{"compound": "SrPdPuS3", "space_group": "P21/m", "method": "r2SCAN meta-GGA", "states at Fermi level with spin-orbit coupling [per eV per atom]": 0.55}
{"compound": "C4H20B20Te4", "space_group": "P-1", "method": "HSE06 hybrid DFT", "calculated band gap [eV]": 3.1}
{"compound": "silver selenide", "space_group": "Cmcm", "expt.": "Ag2Se (P212121): band gap = 0.07 eV (approximate)", "method": "HSE06 hybrid DFT", "calculated band gap [eV]": 0.0}
{"compound": "Ca2Zn5Ga3", "space_group": "Ibam", "method": "r2SCAN meta-GGA", "interband ε2 (3 eV)": 13, "interband ε2 (5 eV)": 5.4}
{"compound": "C6H12CuN2O8", "space_group": "Fdd2", "method": "r²SCAN+rVV10", "calculated band gap [eV]": 1.8}
{"compound": "MnFe3Pd12", "space_group": "P4/mmm", "method": "r2SCAN meta-GGA", "volume [Å³ per atom]": 14}
{"compound": "KTe6", "space_group": "C2/c", "method": "r²SCAN+rVV10", "field gradient Vzz (K) [×10²¹ V/m²]": -0.88, "field gradient's asymmetry (K)": 0.49, "quadrupole coupling size (K) [MHz]": 1.29, "highest NQR line (K) [MHz]": 0.668}
{"compound": "ScHf2ZrP4", "space_group": "P2/m", "method": "r2SCAN meta-GGA", "volume [Å³ per atom]": 18}